Calculated properties

Within vdW-DF, Nb3B4 (space group Immm) is found to have a mean density of states in a window of roughly ±0.2 eV centred on E_F of 0.314 states/eV per atom.
Within DFT-PBEsol, Fe3Ni2 (space group No. 166) (remark: doubtful) is found to have a mean density of states in a window of roughly ±0.2 eV centred on E_F of 1.420 states/eV per atom, a degree of spin polarisation around E_F of -20.98 % and a largest local magnetic moment (spin contribution) of 1.285 μ_B. In the lab, Fe0.6Ni0.4 (alloy, Fm-3m) shows an ordered moment of 2.44 μB (polycrystal, for Fe, 298 K, disordered, neutron scattering).
Mo4Cu3 (space group Fmmm) was studied in hybrid DFT (HSE06), where its mean density of states in a window of roughly ±0.2 eV centred on E_F equals 0.577 states/eV per atom.
Within optB86b-vdW, Cu7Pb (space group No. 139) (cell parameters taken from Fe7Pb) is found to have a mean density of states in a window of roughly ±0.2 eV centred on E_F of 0.296 states/eV per atom.
Rb2AgF5 (space group P4/mmm) (-1% uniaxial strain along [100]) was studied in v2-sregTM, where its mean density of states in a window of roughly ±0.2 eV centred on E_F equals 0.633 states/eV per atom.
Se5TeTl4 (space group No. 87) (external pressure of 0.5 GPa) was studied in DFT (r2SCAN), where its mean density of states in a window of roughly ±0.2 eV centred on E_F equals 0.498 states/eV per atom.
IrNi2Sc4Zn (space group No. 166) (-1.5% strain applied along the [1-100] axis) was studied in DFT (r2SCAN), where its mean density of states in a window of roughly ±0.2 eV centred on E_F equals 0.574 states/eV per atom, its strain energy per atom equals 1.777 meV per atom and its uniaxial stress (+ tensile, − compressive) equals -2.177 GPa.
Within DFT-PBEsol, Se6TlU2 (space group No. 71) is found to have a mean density of states in a window of roughly ±0.2 eV centred on E_F of 1.445 states/eV per atom, a degree of spin polarisation around E_F of 91.74 % and a largest local magnetic moment (spin contribution) of 1.688 μ_B.